{"compound": "zinc-blende InP", "space_group": "F-43m, #216", "system": "C_In, neutral, 1 unpaired electron, C relaxed off the site", "method": "r²SCAN", "C–P distance for the 3 nearest P atoms among the neighbors of C and of its initial site [Å]": 1.86, "longitudinal force constant between C and each of the 3 nearest P atoms neighboring it or its starting site [eV/Å²]": 8.6, "4th shortest C···P contact distance among P atoms adjacent to C or to its initial position [Å]": 3.12, "longitudinal spring constant between carbon and its 4th nearest phosphorus atom among the neighbors of its relaxed and initial positions [eV/Å²]": 0.0}
{"compound": "zinc-blende BP", "system": "C_B, charge +1", "method": "r²SCAN", "C–P distance to the 4 nearest P neighbors [Å]": 1.93, "C–P stretching force constant for the 4 nearest P neighbors [eV/Å²]": 6.4}